DFT results

[PBEsol] α-cristobalite SiO2(101) with a single-silanol density of 4.9 nm⁻², band of the Si-O stretch of O bonded to Si and Sn (mixed with the Sn-O stretch of O bonded to Si and Sn; one mode per cell) at the reacting site after the step Sn-O-H* + HfCl4 → Sn-O-HfCl3* + HCl (earlier: SnCl4 binds at O-H and loses Cl as HCl, then H2O replaces the grafted group's Cl with OH, releasing HCl (three times)), cell covering 1.6 square nanometres (remark: not checked against measurements; the product may have lower forms; rough, from few k-points): infrared band strength per cell, summed over the two in-plane axes = 98 km/mol